ScAg$_{2}$GaS$_{4}$ (No. 1) by PET-MAD-S 1.6 (machine-learned potential) => cell volume per atom 22.8 A^3/atom
LiCuBi$_{2}$O$_{2}$S$_{2}$ (No. 115) by PBEsol+D3(BJ) => orientationally averaged effective hole mass (harmonic average) 0.923 m0
Nb$_{2}$MoSe$_{4}$Te$_{2}$ (No. 156) by rev-vdW-DF2 => cell volume per atom 23.8 A^3/atom
IrAg (No. 221) by PBEsol => enthalpy of formation 0.80 eV per atom
LaYO3 (Imma), +2% biaxial strain in the (100) plane by PBEsol => orientationally averaged effective hole mass (harmonic average) 1.001 m0, strain energy 9.621 meV per atom, average in-plane stress (σ$_{xx}$ + σ$_{yy}$)/2 (tensile > 0) 5.161 GPa
ZnPd$_{2}$In (No. 123) by RPA@r2SCAN (remark: doubtful: it includes the strain energy of another functional's geometry) => enthalpy of formation -0.60 eV per atom
La$_{2}$RuFeSi$_{4}$ (No. 38) by PET-OMat-S (machine-learned potential) => isotropic shear modulus μ (Hill approximation) 68.03 GPa, E$_{VRH}$ 167.8 GPa, Voigt-Reuss-Hill Poisson ratio ν$_{VRH}$ 0.233, aggregate compressional wave velocity V$_{P}$ 5.668 km s⁻¹, transverse wave speed c$_{T}$ in a polycrystalline solid 3.343 km s⁻¹, Debye temperature from elastic wave velocities 415.8 K
CaMnF6 (Fm-3m) by r²SCAN (remark: doubtful) => effective mass of electrons 2.23 m0
PuRu2Si2 (Fmmm), +3.6% biaxial strain in the (001) plane, other dimensions held by PET-OMat-S (machine-learned potential) (remark: not the ground state) => strain energy 43.54 meV per atom, average in-plane stress (σ$_{xx}$ + σ$_{yy}$)/2 (tensile > 0) 10.97 GPa
Si4AsN3O2 (P1), P1 order with 46% unlike pairs by LDA (remark: doubtful: it includes the strain energy of another functional's geometry) => total energy with respect to the P1 configuration with 54% unlike-atom pairs -0.033 meV per atom
Co$_{3}$Ni$_{2}$Si$_{5}$ (No. 123) by mBEEF => magnetic moment 0.25 μB/atom
BaSrRu$_{2}$O$_{6}$ (No. 44), +1.5% uniaxial strain along [001] by PET-OMat-S (machine-learned potential) => cell volume per atom 13.0 A^3/atom
NiGe$_{2}$ (nickel digermanide) (No. 12) by PBEsol => cell volume per atom 14.8 A^3/atom
FeCuSbAsSe$_{6}$ (No. 146) by r²SCAN (remark: doubtful: it includes the strain energy of another functional's geometry) => enthalpy of formation -0.09 eV per atom
PbMn$_{2}$F$_{6}$ (No. 162) by PET-OMat-S (machine-learned potential) => lowest zone-center optical phonon frequency (negative if imaginary) 76.25 1/cm
CePdSi (No. 194) by r²SCAN => enthalpy of formation -0.92 eV per atom
C28H16N2 (C2/c), at 1.5 GPa by rVV10 => maximum first-shell N–neighbour separation r$_{max}$ 1.348 Å
FePd$_{3}$Ni$_{4}$ (No. 71) by PET-OMat-S (machine-learned potential) (remark: without LO-TO splitting) => highest optical phonon frequency at Γ 246 1/cm
FePt$_{3}$Ni$_{2}$ (No. 2), P-1 order by HSE06 => calculated band gap 0.00 eV
ZrV$_{3}$Co$_{4}$Ge$_{4}$ (No. 6), on the lattice of V3WCo4Ge4 by AM05 => electronic DOS in a window of about ±0.4 eV centered on the Fermi energy 0.841 states/eV per atom
PtNi$_{2}$ (No. 164), on the lattice of CoNi2 by PBEsol => m$_{L}$ (most magnetic element) 0.038 μB
GeGaSbSe (No. 156) by BLYP+D3 (remark: doubtful: it relaxed to a cell whose proportions differ from the given one's by over 8%) => elastic tensor component C$_{33}$ 34.55 GPa, elastic tensor component C$_{44}$ 15.57 GPa, Voigt-Reuss-Hill Poisson ratio ν$_{VRH}$ 0.262
AgLi$_{2}$AcBi$_{2}$ (No. 164) by TASK => orientationally averaged effective hole mass (harmonic average) 0.269 m0
CoAu$_{2}$CuGe$_{2}$ (No. 12), on the lattice of CoAu2CuSn2 by SOGGA => magnetic moment 0.00 μB/atom